First-principles data

Task: estimate the DFT-r2SCAN result for Pd4Au2Bi3 (space group C2/m).
Answer: ΔE$_{f}$ -0.15 eV/atom

Q: What does DFT-r2SCAN give for SrFeAl11 (space group C2/m)?
A: The ΔE$_{f}$ is -0.11 eV/atom.

Q: What does DFT-r2SCAN give for Gd$_{2}$O$_{14}$STe$_{4}$ (space group P-1)?
A: The ΔE$_{f}$ is -1.89 eV/atom.

Task: estimate the r2SCAN+rVV10 result for C$_{18}$H$_{12}$N$_{6}$NiS$_{4}$ (space group P-1).
Answer: ΔE$_{f}$ 0.09 eV/atom